* Ba4GaO in Pmn2_1, (100) surface plane, slab thickness = 10.6 Å: optB88-vdW (remark: doubtful: it includes the strain energy of another functional's geometry) surface energy 0.50 J/m2
* RuRh5Al6 in Immm, (001) surface, 12.6 Å film: PET-OMat-S (machine-learned potential) surface energy 1.90 J/m2